At the PET-OMat-S (machine-learned potential) level, NaAgLiRhH₆ in P3m1, no. 156 (remark: doubtful: the cell and its end members may not have kept one structure) shows a ΔH_mix relative to Na₂LiRhH₆ (P3̄m1) and Ag₂LiRhH₆ (P3̄m1) of 7.709 meV atom⁻¹.